Q: What does GGA-PBEsol give for Ni2SnBi (P-3m1) (2 + 2 superlattice)?
A: The energy of formation is -0.17 eV/atom.

Task: estimate the SevenNet-0 (machine-learned potential) result for Al2AsP (P3m1) (3 + 3 superlattice).
Answer: energy of formation -0.57 eV/atom

Q: What does GGA-PBE give for ZnMnS2 (No. 156)?
A: The largest spin moment on one atom is 4.337 μB.

Task: estimate the GGA-PBE result for Ga2AlInP4 (P2221) (2 + 2 superlattice).
Answer: volume 22.1 Å³/atom

Task: estimate the PBE+D3(BJ) result for a two-dimensional crystal of indium(II) telluride.
Answer: electron affinity 3.80 eV

Q: What does LAK give for SnPtS2SeTe (No. 6) (superlattice, 1/1 stacking) (remark: doubtful)?
A: The mean electron mass is 0.74 m_e.

Q: What does DFT-LDA give for a two-dimensional crystal of zirconium nitride bromide (bilayer, 180° twist, Br on top of Br)?
A: The ionization energy is 6.45 eV.

Task: estimate the LAK result for ordered Mo0.5W0.5O3 (No. 225) (superlattice, 1/1 stacking).
Answer: energy of formation -2.21 eV/atom

Task: estimate the SevenNet-0 (machine-learned potential) result for CoNiAg2Cu4 (No. 129) (superlattice, 2/2 stacking).
Answer: bulk modulus 124 GPa

Task: estimate the DFT-LDA result for A15 Nb3Ga (Pm-3n).
Answer: density of states within about 0.4 eV of the Fermi level 1.315 states/eV per atom

Task: estimate the PBE+D3(BJ) result for a two-dimensional crystal of Cr2S2Se (180°-twisted bilayer, S-on-Cr stacking).
Answer: work function 5.01 eV

Q: What does PBE+D3(BJ) give for a two-dimensional crystal of Bi2Se2Te (bilayer, 180° twist, Se on top of Se)?
A: The ionization energy is 5.65 eV.